{"formula": "bare Co(0001)", "case": "surface Co atom (bonded to 9 Co, and to N of the adsorbate; 0.2 Å above the adsorbate-free surface's top heavy atom; one of 2 alike) beside intact adsorbed SiMe2(NMe2)2, coverage 1.19 per nm²", "xc": "PBEsol ΔSCF on r²SCAN+rVV10 geometries", "remark": "its lab check passed, but had no case like this; about the mean of a spin-split line", "Co 2p3/2 relative binding energy (substrate line set to zero) [eV]": -0.16}
{"formula": "clean β-Ga2O3(010) surface", "case": "reaction Ga* + ZrCl4(g) → [1 Zr in Ga's place, with 1 Cl adsorbed]* + GaCl3(g) at a top Ga atom (originally bonded to 3 O), 1.37 nm² slab cell", "xc": "RPBE//r²SCAN+rVV10", "remark": "not checked against measurements; the surface is metastable, as it has a lower form", "ΔE_rxn of the conversion [eV]": -2.38}
{"formula": "dissociation of adsorbed Ni(PF3) into adsorbed Ni and adsorbed PF3 on the mixed Al/Ni-terminated NiAl(110) surface", "xc": "optB88-vdW//rev-vdW-DF2", "remark": "the same calculation in rev-vdW-DF2 missed its lab check; an earlier saddle may be higher; the saddle is mainly another motion than the bond's breaking", "ETS − EIS, with the adsorbed reactant as initial state [eV]": 0.85}
{"formula": "EtCpH adsorbed on bare Cu(111)", "case": "associative (non-dissociative) adsorption at 1.14 nm⁻²", "xc": "r²SCAN+rVV10", "Bader charge on the adsorbate (net, positive for electron loss) [e]": -0.04, "ΔWF on adsorption [eV]": -1.31}
{"formula": "perovskite SrTiO3:Hf (1 Hf_Ti per 4 f.u.)", "case": "(111)-oriented film under +2% biaxial strain, space group P1, pseudocubic axes with a ≤ b ≤ c", "xc": "DFT (PBEsol)", "remark": "the same calculation in r2SCAN+rVV10 missed its lab check; for one orientation of the dopants; the cell is polar, so this may be a frozen ferroelectric's response; r2SCAN+rVV10 missed a lab check of how strain shifts anatase's soft mode; omits the quantum motion that keeps real SrTiO3 non-polar", "frequency of the a-polarised soft phonon [cm^-1]": 40, "soft-mode frequency ωs in the b direction [cm^-1]": 148, "soft-mode frequency (E ∥ c) [cm^-1]": 151, "relative weight of the soft mode in the phonon part of the permittivity (E ∥ a)": 0.27, "proportion of the ionic dielectric response along b arising from the soft phonon": 0.14, "soft-mode fraction of the ionic dielectric constant along c": 0.22}
{"formula": "16-formula-unit anatase TiO2 cell containing 1 Al_Ti and 1 Cl_O", "case": "most stable of the configurations tested, unstressed, P1 space group, axes in the ideal anatase setting with a ≤ b", "xc": "PBEsol on r²SCAN+rVV10 geometries", "remark": "not checked against measurements", "average BEC of Ti along a [e]": 6.44, "mean Born charge of titanium in the b direction [e]": 6.16, "mean cc component of the Born effective charge tensor of Ti [e]": 5.59, "average BEC of Al along a [e]": 3.65, "mean Born charge of aluminum in the b direction [e]": 3.71, "mean cc component of the Born effective charge tensor of Al [e]": 3.46}
{"formula": "gas-phase dissociative electron attachment e⁻ + EtCOMe → CH3CH2C(O)CH2 + H⁻", "case": "parent molecule: 2-butanone", "xc": "ωB97M-V//ωB97X-D3(BJ)", "remark": "not checked against measurements", "0 K thermochemical limit for the reaction [eV]": 3.31}
{"formula": "fifth transition state in the aqueous cleavage of the Si-N bond of Si(NH2)F2-NH2 (a cluster model of silicon nitride) by H3PO4", "case": "3 further explicit waters, etchant at 1 mol/L, associative path; at this point: 2 H transfers", "xc": "ωB97M-V/SMD//B3LYP-D4", "Si(central)–N(leaving) Wiberg index": 0.49, "IAO-derived charge of the silicon center [e]": 1.89, "leaving-nitrogen IAO charge [e]": -0.77}
{"formula": "dissociation of adsorbed SiHI2 into adsorbed SiI2 and H on the Ni/Si-terminated NiSi(111) surface", "xc": "rev-vdW-DF2", "remark": "this method missed its lab check; the surface itself rearranges; no saddle, as the path falls straight to the products", "E_max(proposed path) − E(adsorbed reactant) [eV]": 0.25}
{"formula": "isolated neutral K–Rb atom pair", "case": "spin-polarized (unrestricted), lowest state found", "xc": "scalar-relativistic PBE0", "remark": "unlike r2SCAN's", "excess of α over β electrons at an interatomic distance of 1.1 Å": 2}
{"formula": "reaction cyclo[CH2CH2CHCHCH]* → CpH* + H* on Si-terminated tetragonal MoSi2(112)", "xc": "harmonic transition-state theory on r²SCAN+rVV10//rev-vdW-DF2", "remark": "the same calculation in rev-vdW-DF2 missed its lab check on barriers; the surface itself rearranges", "log10 of the forward rate constant in s⁻¹ at 200 °C": 4.8, "log10 of the forward rate constant in s⁻¹ at 300 °C": 6.5, "log10 of the forward rate constant in s⁻¹ at 400 °C": 7.7}
{"formula": "breaking of the Si-N bond by HF2⁻(aq) in SiN_x modeled as the cluster Si(NHSiH3)(OH)2-NHSiH3", "case": "3 additional explicit H₂O, etchant at 1 mol L⁻¹, associative reaction path", "xc": "LC-ωPBE-D3(BJ)/SMD//B3LYP-D4", "remark": "this method missed its lab check; ωB97M-V's Si-N barriers are far below those from measured etch rates", "effective activation Gibbs energy at 25 °C (maximum rise above the lowest preceding minimum, reactants included) [kJ mol⁻¹]": 58.8, "log10 of the Eyring rate constant per bond (s⁻¹) at 25 °C and 1 M etchant": 2.5}